First-principles data

Calculations on triclinic BaBi₂O₄ [No. 2] with r2SCAN+rVV10 yield a modulus of rigidity of 21 GPa and a Young's modulus of 53 GPa.
Calculations on trigonal ScHf₃B₂BiS [No. 156] with r²SCAN yield a modulus of rigidity of 81 GPa and a Young's modulus of 199 GPa.
With r²SCAN, we obtain for orthorhombic Ac₃SbO₃ [No. 62] a modulus of rigidity of 32 GPa and a Young's modulus of 85 GPa.
With r2SCAN+U, we obtain for orthorhombic K₂NiO₂ [No. 71] a modulus of rigidity of 33 GPa and a Young's modulus of 86 GPa.